Computed values

1. AgAl2LiSe4 (I-42m): DFT-PBEsol formation energy -0.80 eV per atom
2. C2PbSi5 (Amm2): rSCAN formation energy 0.47 eV per atom
3. MnTaTe4 (P2/m): vdW-DF-cx (remark: doubtful: it includes the strain energy of another functional's geometry) formation energy -0.16 eV per atom
4. BaCaCdSe3 (Cmcm): r2SCAN+D3(BJ) (remark: doubtful: it includes the strain energy of another functional's geometry) formation energy -1.81 eV per atom
5. GaInTe3 (Cmc21): PBEsol+D3 (remark: doubtful: it includes the strain energy of another functional's geometry) formation energy -0.24 eV per atom
6. Cs4H4S3Te (Cm): MACE-MPA-0+D3(BJ) (machine-learned potential) formation energy -0.72 eV per atom
7. CoCuGaSc (F-43m): SevenNet-0 (machine-learned potential) formation energy -0.40 eV per atom
8. Au3Sb (I4/mmm): DFT (r2SCAN) formation energy 0.12 eV per atom